Calculated properties

Compound; Symmetry; System; Theory; Remark; Result
SiHOC(CH3)(CHC(CH3)(O)) surface species on Rh(211); -; -; optB88-vdW//rev-vdW-DF2; "the same calculation in rev-vdW-DF2 missed its lab check; a bond is so stretched that an adsorbate may be little more than its pieces; some starts fell apart, so it may be short-lived"; ΔE_form (ref. CH4(g), H2O(g), SiH4(g), H2(g)) 1.42 eV
BH adsorbed on Ru(10-15); -; -; r²SCAN+rVV10//rev-vdW-DF2; the same calculation in rev-vdW-DF2 missed its lab check; reaction energy of formation from gaseous BH3 and gaseous H2 -2.46 eV
cyclic adsorbate cyclo[CCCCHCH(O)CH] on a Mo(110) slab; -; -; r²SCAN+rVV10//rev-vdW-DF2; "the same calculation in rev-vdW-DF2 missed its lab check; some starts fell apart, so it may be short-lived"; energy of formation from H2O(g), CH4(g) and H2(g) 6.51 eV
cyclic adsorbate cyclo[C(CHCH)CHCHCHCH] on an Ir(111) slab; -; -; rev-vdW-DF2; this method missed its lab check; reaction energy of formation from gaseous CH4 and gaseous H2 5.56 eV
W(CH3)2(CH)_ads on tungsten (110); -; -; optB88-vdW//rev-vdW-DF2; the same calculation in rev-vdW-DF2 missed its lab check; formation energy E_f with respect to solid tungsten and gaseous CH4 and H2 1.25 eV
Ru(CH3C(CH)C(CH2)CH3)(CO)3 adsorbed on Ru/Si-terminated CsCl-type RuSi(110); -; -; optB88-vdW//rev-vdW-DF2; the same calculation in rev-vdW-DF2 missed its lab check; formation energy w.r.t. Ru(s) + CH4(g) + H2O(g) + H2(g) 9.34 eV
(O2)_i in a-InGaZnO4; -; at a site beside a void where it rests at charge 0 as a triplet O2 molecule, with O bonded to In at 2.63 Å, and O bonded to no metal, Fermi level at the conduction band minimum, against O2 gas; r²SCAN; "a learned potential made the glass; not checked against measurements, and a related check on crystals missed; without dispersion; one site in one model"; "E^f (q = 0) 0.21 eV; E^f (q = -1) 0.18 eV; E^f (q = -2) -0.14 eV"
atomic H adsorbed on Si-terminated C54-TiSi2(111) precovered with 10.3 Cl per nm²; -; 1.36 nm² cell; r²SCAN+rVV10//rev-vdW-DF2; "the same calculation in rev-vdW-DF2 missed its lab check on clean surfaces; the surface itself rearranges; the layer rearranges into a lower form than its reference; an adsorbed state may be short-lived; the layer has a lower arrangement that the search missed; may include a further rebuilding of the surface"; "ΔE_form, H2(g) reference -0.36 eV; change in adsorption energy relative to the clean surface (positive = weaker binding) -0.05 eV"
SiH3SiH2 coadsorbed with a pre-existing acetylacetonate adlayer (1.9 acac per nm²) on a Ni/Si-terminated NiSi(111) slab; -; 1.54 nm² cell, acac: acetylacetonate; r²SCAN+rVV10//rev-vdW-DF2; the same calculation in rev-vdW-DF2 missed its lab check on clean surfaces; reaction energy of formation from gaseous SiH4 and gaseous H2 -0.87 eV
MoHCp adsorbed on Si-terminated hexagonal MoSi2(10-11); -; -; rev-vdW-DF2; this method missed its lab check; formation energy E_f with respect to solid molybdenum and gaseous CH4 and H2 3.81 eV
tantalum mononitride; P-6m2, hexagonal; V_{N}^0 center; r²SCAN; "not checked against measurements; may not be converged with the cell's size"; formation energy referenced to N2 5.17 eV